Calculated properties

Hf2FePdCu2Al2 (P-4m2, tetragonal) by r²SCAN+SOC => orbital moments (spins along c, Fe) 0.044 μB, orbital moments (spins along [110], Fe) 0.043 μB
CrS6F2 (C2/m, monoclinic) by r²SCAN+SOC => orbital moments (spins along b, Cr) -0.011 μB
Ba3V2O8 (R-3m), on the r2SCAN structure by G₀W₀@HSE06 => calculated band gap 6.24 eV; vs observed: optical gap 4.0 eV (rhombohedral, fundamental absorption boundary, optical absorption)
PbTeO3 (P4_1, tetragonal), substitutional vanadium on the Te site by DD-RSH-CAM (remark: further charges may be stable) => transition level below conduction band (+1/0) 1.76 eV, transition level below conduction band (0/-1) 0.79 eV
Sc2AuZn (P4/mmm) by DFT (r2SCAN) => field gradient Vzz (Au) 12.9 ×10²¹ V/m², field gradient's asymmetry (Au) 0.00
amorphous Al1O0.6N0.6 on Si by DFT (r2SCAN) (remark: a learned potential made the glass; this method failed its lab check) => insulator density 3.007 g/cm³, insulator's optical permittivity 3.534
SiNF (Pmn2_1, orthorhombic) by r²SCAN+rVV10 => switching barrier upper bound 283 meV/atom, polar well depth upper bound 253 meV/atom, ideal switching field upper bound 115 MV/cm
Cu2BeSiSe4 (I-42m) by DFT (r2SCAN) (remark: signs depend on the cell's orientation) => electrons' part of the Pockels coefficient (r41) 0.07 pm/V, electrons' part of the Pockels coefficient (r63) 0.08 pm/V